DFT results

crystal & system & method & remark & NQCC C_Q for ¹⁷O [MHz] \\
\hline
amorphous InGaZnO_x (In/Ga/Zn molar ratio 1/3/6) & O atom (bonded to 1 Ga and 2 Zn; 2.88 Å from the defect) at interstitial H (charge -1; as H on metal; nearest metals Ga at 1.6 Å, Ga at 2.3 Å, Zn at 2.6 Å, Zn at 3.1 Å and Zn at 3.3 Å) & LAK on r2SCAN geometries & such values missed their lab check; a learned potential made the glass; usually not the lowest form at this charge & 5.19 \\